Sr2CuCrO3S (#129)
functional: DFT (r2SCAN)
rms vibrational amplitude of strontium in the c direction at 298 K: 0.074 angstrom
rms displacement of Sr perpendicular to c at 298 K: 0.078 angstrom
rms vibrational amplitude of copper in the c direction at 298 K: 0.124 angstrom
rms displacement of Cu perpendicular to c at 298 K: 0.135 angstrom
rms vibrational amplitude of chromium in the c direction at 298 K: 0.071 angstrom
rms displacement of Cr perpendicular to c at 298 K: 0.055 angstrom

RbKAgF6 (#8)
functional: DFT (r2SCAN)
rms vibrational amplitude of Rb in the a direction at 298 K: 0.127 angstrom
r.m.s. amplitude of vibration of rubidium parallel to the b axis at 298 K: 0.125 angstrom
rms vibrational amplitude of rubidium in the c direction at 298 K: 0.132 angstrom
rms vibrational amplitude of K in the a direction at 298 K: 0.155 angstrom
r.m.s. amplitude of vibration of potassium parallel to the b axis at 298 K: 0.153 angstrom
rms vibrational amplitude of potassium in the c direction at 298 K: 0.167 angstrom

Cr2VSe4 (#12)
functional: DFT (r2SCAN)
rms vibrational amplitude of Cr in the a direction at 298 K: 0.081 angstrom
r.m.s. amplitude of vibration of chromium parallel to the b axis at 298 K: 0.080 angstrom
rms vibrational amplitude of chromium in the c direction at 298 K: 0.078 angstrom
rms vibrational amplitude of V in the a direction at 298 K: 0.081 angstrom
r.m.s. amplitude of vibration of vanadium parallel to the b axis at 298 K: 0.085 angstrom
rms vibrational amplitude of vanadium in the c direction at 298 K: 0.081 angstrom

EuHBr (europium hydride bromide) (#129)
functional: DFT (r2SCAN)
rms vibrational amplitude of europium in the c direction at 298 K: 0.123 angstrom
rms displacement of Eu perpendicular to c at 298 K: 0.093 angstrom
rms vibrational amplitude of hydrogen in the c direction at 298 K: 0.161 angstrom
rms displacement of H perpendicular to c at 298 K: 0.158 angstrom
rms vibrational amplitude of bromine in the c direction at 298 K: 0.123 angstrom
rms displacement of Br perpendicular to c at 298 K: 0.108 angstrom

BaRhSbO6 (#149)
functional: DFT (r2SCAN)
rms vibrational amplitude of barium in the c direction at 298 K: 0.082 angstrom
rms displacement of Ba perpendicular to c at 298 K: 0.107 angstrom
rms vibrational amplitude of rhodium in the c direction at 298 K: 0.082 angstrom
rms displacement of Rh perpendicular to c at 298 K: 0.069 angstrom
rms vibrational amplitude of antimony in the c direction at 298 K: 0.088 angstrom
rms displacement of Sb perpendicular to c at 298 K: 0.069 angstrom

AgNiRuF6 (P-31c)
functional: r²SCAN+U
rms vibrational amplitude of fluorine in the c direction at 298 K: 0.154 angstrom
rms displacement of F perpendicular to c at 298 K: 0.130 angstrom

BaSr3Bi2O (I4mm)
functional: r²SCAN+rVV10
rms vibrational amplitude of oxygen in the c direction at 298 K: 0.133 angstrom
rms displacement of O perpendicular to c at 298 K: 0.092 angstrom

C4H4CuN4O6 (#53)
functional: r²SCAN+rVV10
rms vibrational amplitude of H in the a direction at 298 K: 0.166 angstrom
r.m.s. amplitude of vibration of hydrogen parallel to the b axis at 298 K: 0.213 angstrom
rms vibrational amplitude of hydrogen in the c direction at 298 K: 0.231 angstrom

DyCrTeO6 (P-31c)
functional: r²SCAN+U
rms vibrational amplitude of oxygen in the c direction at 298 K: 0.078 angstrom
rms displacement of O perpendicular to c at 298 K: 0.073 angstrom

Cu4TiS4 (#121)
functional: DFT (r2SCAN)
rms vibrational amplitude of copper in the c direction at 298 K: 0.114 angstrom
rms displacement of Cu perpendicular to c at 298 K: 0.113 angstrom
rms vibrational amplitude of titanium in the c direction at 298 K: 0.074 angstrom
rms displacement of Ti perpendicular to c at 298 K: 0.069 angstrom
rms vibrational amplitude of sulfur in the c direction at 298 K: 0.092 angstrom
rms displacement of S perpendicular to c at 298 K: 0.089 angstrom

Yb2IrIn8 (#123)
functional: DFT (r2SCAN)
rms vibrational amplitude of ytterbium in the c direction at 298 K: 0.091 angstrom
rms displacement of Yb perpendicular to c at 298 K: 0.087 angstrom
rms vibrational amplitude of iridium in the c direction at 298 K: 0.096 angstrom
rms displacement of Ir perpendicular to c at 298 K: 0.075 angstrom
rms vibrational amplitude of indium in the c direction at 298 K: 0.097 angstrom
rms displacement of In perpendicular to c at 298 K: 0.101 angstrom

YSb3O9 (#11)
functional: DFT (r2SCAN)
rms vibrational amplitude of O in the a direction at 298 K: 0.074 angstrom
r.m.s. amplitude of vibration of oxygen parallel to the b axis at 298 K: 0.073 angstrom
rms vibrational amplitude of oxygen in the c direction at 298 K: 0.079 angstrom

Sr3Pt2O6 (#15)
functional: DFT (r2SCAN)
rms vibrational amplitude of Sr in the a direction at 298 K: 0.081 angstrom
r.m.s. amplitude of vibration of strontium parallel to the b axis at 298 K: 0.084 angstrom
rms vibrational amplitude of strontium in the c direction at 298 K: 0.079 angstrom
rms vibrational amplitude of Pt in the a direction at 298 K: 0.062 angstrom
r.m.s. amplitude of vibration of platinum parallel to the b axis at 298 K: 0.066 angstrom
rms vibrational amplitude of platinum in the c direction at 298 K: 0.060 angstrom

Li2B2S5 (#63)
functional: DFT (r2SCAN)
rms vibrational amplitude of Li in the a direction at 298 K: 0.201 angstrom
r.m.s. amplitude of vibration of lithium parallel to the b axis at 298 K: 0.159 angstrom
rms vibrational amplitude of lithium in the c direction at 298 K: 0.161 angstrom
rms vibrational amplitude of B in the a direction at 298 K: 0.136 angstrom
r.m.s. amplitude of vibration of boron parallel to the b axis at 298 K: 0.130 angstrom
rms vibrational amplitude of boron in the c direction at 298 K: 0.135 angstrom

Sr2NiSbO6 (#87)
functional: r²SCAN+U
rms vibrational amplitude of oxygen in the c direction at 298 K: 0.095 angstrom
rms displacement of O perpendicular to c at 298 K: 0.085 angstrom

Rb2Li2SiO4 (#2)
functional: DFT (r2SCAN)
rms vibrational amplitude of Si in the a direction at 298 K: 0.080 angstrom
r.m.s. amplitude of vibration of silicon parallel to the b axis at 298 K: 0.084 angstrom
rms vibrational amplitude of silicon in the c direction at 298 K: 0.092 angstrom
rms vibrational amplitude of O in the a direction at 298 K: 0.103 angstrom
r.m.s. amplitude of vibration of oxygen parallel to the b axis at 298 K: 0.111 angstrom
rms vibrational amplitude of oxygen in the c direction at 298 K: 0.113 angstrom